Calculated properties

crystal, case, theory, remark, "formation energy from the neutral site as built, charge 0 [eV]", "formation energy from the neutral site as built, charge -1 [eV]"
normal As–As bond in the vicinity of the GaAs(001)/Al₂O₃ interface (GaAs with As termination), "1.0 Å into the GaAs from interface 1, the upper As-terminated (001) face of GaAs against Al2O3, at a site bonded to 1 As + 2 Ga, Fermi level at the VBM of GaAs", HSE06, one site in one model; not checked against measurements, 0.01, 1.53